r²SCAN+U gives Fe9O10 in P-1, #2 a Fe root mean square displacement (1D RMSD) at 0 K of 0.042 Å and an O root mean square displacement (1D RMSD) at 0 K of 0.055 Å.